Simulation summary

3C-SiC, Cu replacing Si, 3C polytype, charge 0, spin 3/2, about Td symmetry, nucleus: Cu with 4 C at 2.01 Å, part of the defect and with the most spin / DFT-HSE06 (remark: transition-metal guests' couplings missed their lab check; much of the isotropic part may be the PAW potential's error; the orbital term is left out, and may be large) / isotropic ⁶³Cu HFCC: -162 MHz
ZnO, Li interstitial defect neighboring Cu replacing Zn, charge +1, spin 1/2, about C1 symmetry, nucleus: Cu with 4 O at 1.87 to 2.29 Å and 1 Li at 2.41 Å, part of the defect and with the most spin / PBEsol on HSE06 geometries (remark: transition-metal guests' couplings missed their lab check; much of the isotropic part may be the PAW potential's error; the orbital term is left out, and may be large) / isotropic ⁶³Cu HFCC: -107 MHz